Simulation summary

r2SCAN on r2SCAN+rVV10 geometries gives the reaction Hf-O + CH3OH → Hf-OCH3 + H-O of one molecule with one Hf-O bond in amorphous HfSiO4 (mean over 3 typical bonds) (remark: the same calculation in r2SCAN+rVV10 missed its lab check on reaction energies; a learned potential made the glass; the search is unsure in glasses with a metal; at some sites the attacked bond doesn't fully break) an energy change on reaction, starting from the free gas and the gas-free glass (negative when favoured) of 1.12 eV.